Calculated properties

## In6P3AsSb2 (P3m1, #156), -0.5% axial strain in the [1-100] direction
r2SCAN results
energy difference ΔE with respect to the unstrained lattice: 0.094 meV atom⁻¹
axial stress under uniaxial loading (tensile positive): -0.284 GPa

## MgScPt (Cmcm, #63), -4.5% isotropic strain within the (001) plane
rev-vdW-DF2 results
DOS within ~0.2 eV of E_F: 0.623 states/eV per atom
energy difference ΔE with respect to the unstrained lattice: 42.97 meV atom⁻¹
average in-plane stress (tensile positive): -8.616 GPa

## Cd4SnTe5 (I4/mmm, #139), cell parameters taken from Ca4SnTe5
MACE-MPA-0 (machine-learned potential) results
lowest ω_opt(Γ) (< 0 if imaginary): -50.29 cm-1

## NbCu2Pt (P4/mmm, #123), cell parameters taken from NbRu2Pt
AM05 results
computed band-gap energy: 0.00 eV